According to HSE06 on r²SCAN geometries, a Zn atom (bonded to 5 O and 1 H; to 6 O without the defect; 1.85 Å from the defect) at an O vacancy holding one H (charge +1; as H on metal; the missing O was bonded to 2 In and 2 Zn; nearest metals Zn at 2.0 Å, Zn at 2.0 Å, In at 2.1 Å, Zn at 3.2 Å and Ga at 3.3 Å) in amorphous phase of InGaZnO₄ (270 K/ps quench) (remark: such values missed their lab check; a learned potential made the glass; includes a lasting rearrangement of the glass; the sign means little, as η is near 1) has a C_Q (e²qQ/h) of ⁶⁷Zn of -4.4 MHz.
According to PBEsol ΔSCF on r²SCAN+rVV10 geometries, an N atom (in C8H19MoN2O; bonded to C and Mo) of the adsorbed product of the step O-Mo(NtBu)2(NMe2)* + H2O → O-Mo(NtBu)2(OH)* + HNMe2 (earlier: Mo(NtBu)2(NMe2)2 binds at O-H and loses NMe2 as HNMe2) on α-cristobalite SiO₂(101) surface with 4.9 single silanol groups per nm² (adsorbed at a surface density of 0.61 × 10¹⁴ per cm²) (remark: not checked against measurements; the product may have lower forms) has a core-level N 1s binding-energy shift (relative to N bonded to C and Mo in gaseous Mo(NtBu)2(NMe2)2) of 1.34 eV.